Simulation summary

* Ta6GeSi (Pm-3), (001)-plane biaxial strain: +1%: r2SCAN meta-GGA cell volume per atom 17.1 Å3/atom
* CsRbTiCl6 (F-43m): DFT-LDA formation enthalpy -2.12 eV per atom
* SrAl2HfO6 (P4/mmm): SevenNet-l3i5 (machine-learned potential) Hill-averaged shear modulus GH 115.2 GPa, polycrystalline Young's modulus (Hill) 287.0 GPa, elastic tensor component C11 311.6 GPa, elastic tensor component C12 146.5 GPa, elastic tensor component C13 106.2 GPa, elastic tensor component C33 352.0 GPa
* SnSi2O6 (C222), under uniaxial strain of +2% in the [010] direction: DFT (PBEsol) calculated bandgap 3.27 eV